First-principles data

r²SCAN predicts that ZrCu2Te2Se(40-1) surface (space group C2/m) (outermost layer Te, subsurface Cu and Te) has an isotropic part of the surface stress tensor (positive for tension) of 0.1 N/m.